DFT results

- orthorhombic Ni₂BaP₄(211) surface, NSP calculation: DFT (r2SCAN) E_surf 0.7 J m-2
- Sc3Sb2S (P-3m1), (10-12) surface: DFT (r2SCAN) E_surf 0.5 J m-2
- TaCs₃O₄(213̄0) surface (P6₃mc, No. 186): DFT (r2SCAN) E_surf 0.1 J m-2
- InMg₃AsSe₃(112̄0) surface (R3m, No. 160): DFT (r2SCAN) E_surf 0.6 J m-2
- Sn₆ZnMg₅Sb₁₂(116) surface (I4̄, No. 82): DFT (r2SCAN) E_surf 0.5 J m-2
- Pd₃V(202̄1) surface (P6₃/mmc, No. 194): DFT (r2SCAN) E_surf 1.8 J m-2
- AgMgLi₂(100) surface (Fm3̄m, No. 225): DFT (r2SCAN) E_surf 0.7 J m-2
- YOF (P-4), (201) surface: DFT (r2SCAN) E_surf 1.0 J m-2
- Bi₂La₄O₃(112) surface (P4₂/nnm, No. 134): r²SCAN+rVV10 E_surf 0.8 J m-2
- Cu₂PmBS₄(110) surface (Ama2, No. 40): DFT (r2SCAN) (remark: perhaps lowered by a distortion) E_surf 0.6 J m-2
- AlHg₂CuTe₄(102) surface (I4̄2m, No. 121): DFT (r2SCAN) E_surf 0.3 J m-2
- Cs₂GeTe₃(111̄) surface (C2/m, No. 12): r²SCAN+rVV10 E_surf 0.2 J m-2
- V₄CAs₃(101̄3) surface (P6₃/mmc, No. 194): DFT (r2SCAN) E_surf 1.7 J m-2
- Sc3Te2Se (I4/mmm), (001) surface: r²SCAN+rVV10 E_surf 0.3 J m-2
- Ti₄AlN₃(101̄0) surface (P6₃/mmc, No. 194): DFT (PBEsol) E_surf 2.0 J m-2
- Sn₃AuOs₈Ta₉Sb₆(21̄1̄1) surface (P31m, No. 157): DFT (r2SCAN) (remark: may be polar) E_surf 2.0 J m-2